Simulation summary

When a neutral Al antisite on the Y site (6-fold site) in intermetallic Y3Al2 [P4/mbm] (30-atom cell, Y-rich) is calculated with PBEsol, the energy of formation is 2.1 eV.
When a neutral vacancy on the O sublattice in lutetium iron copper oxide LuFe4Cu3O12 [Im-3] (40-atom cell, from the pure elements) is calculated with r²SCAN (remark: doubtful), the energy of formation is 2.5 eV.
When a neutral Ir vacancy in ZrIrGa5 [P4/mmm] (28-atom cell, from the pure elements) is calculated with r²SCAN, the energy of formation is 2.0 eV.
When a neutral Ga antisite on the Zn site (4-fold site) in calcium zinc gallium silicide Ca2Zn3Ga4Si [P-4m2] (30-atom cell, from the pure elements) is calculated with PET-MAD-S 1.6 (machine-learned potential), the energy of formation is 0.0 eV.
We ran PET-OMAD-S (machine-learned potential) on a neutral lattice vacancy (12-fold site) in vanadium (V) [Pm-3n] (32-atom cell, from the pure elements) and found that its energy of formation is 2.0 eV.
We ran HSE06 on a neutral Mo antisite on the Te site (site 1 of 3) in Mo4SSe4Te3 [Cm] (24-atom cell, from the pure elements) (remark: doubtful: it includes the strain energy of another functional's geometry) and found that its energy of formation is 4.2 eV.
When a neutral In antisite on the P site (site 3 of 4) in In7P4Sb3 [P1] (28-atom cell, from the pure elements) is calculated with MS0 (remark: doubtful: it includes the strain energy of another functional's geometry), the energy of formation is 1.8 eV.
We ran MACE-MPA-0 (machine-learned potential) on a neutral vacancy on the Ni sublattice (site 2 of 3) in intermetallic CoNi3Al2 [P4mm] (24-atom cell, from the pure elements) and found that its energy of formation is 1.2 eV.
We ran WC on a neutral vacancy on the Mo sublattice in intermetallic TiNbMo2Al12 [I4/mmm] (32-atom cell, from the pure elements) (remark: doubtful: it includes the strain energy of another functional's geometry) and found that its energy of formation is 1.5 eV.
We ran LDA on a neutral Sb antisite on the Se site in La4SbP2Se [P2/m] (32-atom cell, from the pure elements) (remark: doubtful: it includes the strain energy of another functional's geometry) and found that its energy of formation is 1.6 eV.
We ran r²SCAN on a neutral Mg-on-Zn antisite (14-fold site) in Mg5CuZn4 [P4/mmm] (40-atom cell, from the pure elements) and found that its energy of formation is 0.3 eV.
We ran N12 on a neutral Se antisite on the Te site (site 1 of 4) in Cd6SSeTe4 [P3m1] (36-atom cell, from the pure elements) (remark: doubtful: it includes the strain energy of another functional's geometry) and found that its energy of formation is -0.3 eV.
We ran PBEsol on a neutral H interstitial in niobium ruthenium silicide Nb2RuSi2 [C2/m] (30-atom cell, from the pure elements) and found that its energy of formation is -0.6 eV.
When a neutral In antisite on the As site (next to 4 Ga and 2 In) in Ga3In4As2Sb5 [P1] (28-atom cell, from the pure elements) is calculated with r²SCAN (remark: doubtful: it includes the strain energy of another functional's geometry), the energy of formation is 0.2 eV.
We ran SevenNet-l3i5 (machine-learned potential) on a neutral Fe-on-Ni antisite (site 2 of 3) in FeNi5B6 [Amm2] (36-atom cell, from the pure elements) and found that its energy of formation is -0.1 eV.
When a neutral vacancy on the Rh sublattice in intermetallic YbRhIn5 [P4/mmm] (28-atom cell, from the pure elements) is calculated with PBEsol, the energy of formation is 1.7 eV.